{"compound": "RbTl2U3Se8", "space_group": "Cm", "method": "r2SCAN+rVV10", "density of states at the Fermi level with spin-orbit coupling [per eV per atom]": 0.15}
{"compound": "TaNb4Si3", "space_group": "I4/mcm", "method": "r2SCAN meta-GGA", "density of states at the Fermi level with spin-orbit coupling [per eV per atom]": 0.43, "cohesive energy including spin-orbit coupling [eV atom⁻¹]": 6.54}
{"compound": "Sr5Ag2Sn", "space_group": "I4/mcm", "method": "r2SCAN meta-GGA", "density of states at the Fermi level with spin-orbit coupling [per eV per atom]": 0.51}
{"compound": "CaPtZn2Ga", "space_group": "Imm2", "method": "r2SCAN meta-GGA", "density of states at the Fermi level with spin-orbit coupling [per eV per atom]": 0.44}
{"compound": "MoCr2Pt9", "space_group": "P4/mmm", "method": "r2SCAN meta-GGA", "density of states at the Fermi level with spin-orbit coupling [per eV per atom]": 1.01}
{"compound": "Nb3RhIr2", "space_group": "P4/mmm", "method": "r2SCAN meta-GGA", "density of states at the Fermi level with spin-orbit coupling [per eV per atom]": 0.79, "cohesive energy including spin-orbit coupling [eV atom⁻¹]": 6.72}
{"compound": "NbWMn4", "space_group": "F-43m", "method": "r2SCAN meta-GGA", "density of states at the Fermi level with spin-orbit coupling [per eV per atom]": 1.17, "cohesive energy including spin-orbit coupling [eV atom⁻¹]": 4.40}
{"compound": "Ca8Pd2Au3", "space_group": "Cmmm", "method": "r2SCAN meta-GGA", "density of states at the Fermi level with spin-orbit coupling [per eV per atom]": 0.45}
{"compound": "Mn2Pd4InSb", "space_group": "R-3m", "method": "r2SCAN meta-GGA", "density of states at the Fermi level with spin-orbit coupling [per eV per atom]": 0.37}
{"compound": "Ta2Nb5Ru", "space_group": "Pbam", "method": "r2SCAN meta-GGA", "density of states at the Fermi level with spin-orbit coupling [per eV per atom]": 0.88, "cohesive energy including spin-orbit coupling [eV atom⁻¹]": 6.77}
{"compound": "PdRh5Te8", "space_group": "F-43m", "method": "r2SCAN meta-GGA", "density of states at the Fermi level with spin-orbit coupling [per eV per atom]": 0.53}
{"compound": "Ti5Si2Sb", "space_group": "I4/mcm", "method": "r2SCAN meta-GGA", "density of states at the Fermi level with spin-orbit coupling [per eV per atom]": 0.84}
{"compound": "PaRuAsH", "space_group": "P4/nmm", "method": "r2SCAN meta-GGA", "density of states at the Fermi level with spin-orbit coupling [per eV per atom]": 0.63}
{"compound": "Sc4CoRu2Sn", "space_group": "R-3m", "method": "r2SCAN meta-GGA", "density of states at the Fermi level with spin-orbit coupling [per eV per atom]": 0.30}
{"compound": "RhPd3Sn2", "space_group": "Pmc21", "method": "r2SCAN meta-GGA", "density of states at the Fermi level with spin-orbit coupling [per eV per atom]": 0.25}
{"compound": "YV6Sn2Ge4", "space_group": "P6/mmm", "method": "r2SCAN meta-GGA", "density of states at the Fermi level with spin-orbit coupling [per eV per atom]": 0.27}